{"formula": "Zr2TaN3", "sg": "Immm", "xc": "HSE", "formation energy per atom [eV/atom]": -1.54}
{"formula": "Hf2ZrVN4", "sg": "P3m1", "xc": "MACE-MPA-0 (machine-learned potential)", "formation energy per atom [eV/atom]": -1.52}
{"formula": "Hg8SeTe7", "sg": "P-42m", "xc": "PBEsol+D3(BJ)", "remark": "doubtful: it includes the strain energy of another functional's geometry", "formation energy per atom [eV/atom]": -0.06}
{"formula": "SrZn5", "sg": "P6/mmm", "xc": "AM05", "formation energy per atom [eV/atom]": -0.17}
{"formula": "SrCaMgAsP", "sg": "Cmc2_1", "xc": "r²SCAN", "formation energy per atom [eV/atom]": -1.28}
{"formula": "PtCuAgSb", "sg": "F-43m", "xc": "AM05", "formation energy per atom [eV/atom]": -0.04}
{"formula": "In3Ga3Sb2P4", "sg": "Cm", "xc": "HSE", "formation energy per atom [eV/atom]": -0.29}
{"formula": "NaAlTe2", "sg": "R-3m", "xc": "GGA-PBEsol", "formation energy per atom [eV/atom]": -0.61}